| crystal | symmetry | case | theory | remark | result |
|---|---|---|---|---|---|
| α-GeSe | Pnma | Ga on Ge's site | DD-RSH-CAM | a charge may not be stable; this method missed its lab check on levels | emission width at 300 K (electron capture at charge 0) 0.31 eV |
| CuAu-ordered Ga<sub>0.5</sub>Al<sub>0.5</sub>As | P-4m2 | substitutional rhodium impurity at the gallium site, ordered alloy | DD-RSH-CAM | - | emission width at 300 K (electron capture at charge 0) 0.23 eV |
| cubic BAs | F-43m | substitutional lanthanum impurity at the boron site | DD-RSH-CAM | not converged with the cell's size | emission width at 300 K (electron capture at charge +1) 0.23 eV |
| tetragonal TiBaO<sub>3</sub> | - | substitutional zirconium impurity at the barium site | DD-RSH-CAM | the perfect host is probably unstable at 0 K | emission width at 300 K (hole capture at charge +1) 0.78 eV |
| rutile SnO<sub>2</sub> | P4<sub>2</sub>/mnm | substitutional copper impurity at the tin site | DD-RSH-CAM | this method missed its lab check on levels | emission width at 300 K (electron capture at charge 0) 0.67 eV |
| Si | - | yttrium on a lattice site | DD-RSH-CAM | not converged with the cell's size; a charge may not be stable; this method missed its lab check on levels | emission width at 300 K (electron capture at charge 0) 0.27 eV |
| α-Si3N4 | P31c | Br on N's site, on the 6c site with 3 Si neighbours at a mean 1.73 Å | DD-RSH-CAM | a charge may not be stable | emission width at 300 K (hole capture at charge -1) 0.71 eV |
| rutile MgF<sub>2</sub> | P4<sub>2</sub>/mnm | substitutional hafnium impurity at the magnesium site | DD-RSH-CAM | - | emission width at 300 K (hole capture at charge +1) 0.87 eV |